Calculated properties

crystal, space group, functional, remark, energy of mixing from Y4IrSe3 and Y4RuSe3 in the Cmmm structure [meV/atom]
Ir1 Ru1 Se6 Y8, "Immm, no. 71", OFR2, doubtful: it includes the strain energy of another functional's geometry, 2.231